Crystal & Symmetry & Theory & Bandgap of the HSE06 calculation used as input to G0W0 [eV] \\
\hline
triclinic GeV₂O₆ & P1̄, triclinic & DFT (HSE06) & 1.94 \\
AlTi2O5 & Cmcm & DFT (HSE06) & 0.50 \\
rhombohedral Sc₃VO₆ & R3̄, rhombohedral & DFT (HSE06) & 2.94 \\
La4CoO8 & Cmmm & DFT (HSE06) & 2.40 \\
trigonal Mg₂VO₃ & P3̄m1, trigonal & DFT (HSE06) & 3.14 \\
orthorhombic Li₃FeO₃ & Pnma, orthorhombic & DFT (HSE06) & 4.34 \\
monoclinic SrV₄O₈ & C2/m, monoclinic & DFT (HSE06) & 1.77 \\
ZrVO4 & P2/c & DFT (HSE06) & 2.94 \\
orthorhombic Al₂VO₅ & Cmcm, orthorhombic & DFT (HSE06) & 2.27 \\
tetragonal ZrMoO₄ & I4₁/amd, tetragonal & DFT (HSE06) & 3.02 \\
hausmannite (trimanganese tetroxide) & - & DFT (HSE06) & 2.76 \\
orthorhombic Cu(AsF₆)F & Imma, orthorhombic & DFT (HSE06) & 4.99 \\
orthorhombic MnFe₂O₄ (Mn ferrite) & Imma, orthorhombic & DFT (HSE06) & 1.23 \\